{"formula": "ZrTiNb2N4", "sg": "R3m", "case": "-1% biaxial strain in the (0001) plane", "xc": "r2SCAN", "electronic density of states near the Fermi level (within about 0.2 eV) [states/eV per atom]": 0.400, "avg. in-plane stress (+ = tension) [GPa]": -4.634}